Crystal  Symmetry  Method  Result
CrNi2B4  P42/mmc  r²SCAN  volume per atom 7.8 A^3/atom
trigonal barium zinc tantalum oxide (Ba3ZnTa2O9)  No. 164  an optimally tuned hybrid (PBE-based, with a spin-orbit correction)  calculated energy difference ΔEg between the smallest direct and fundamental band gaps using the optimally tuned (OT) hybrid 0.11 eV
LaPt4Si  Cmmm  r²SCAN  E_form -0.98 eV/atom
orthorhombic Li7Fe2O2Cl9  No. 71  r²SCAN  net magnetization 0.00 μ_B/atom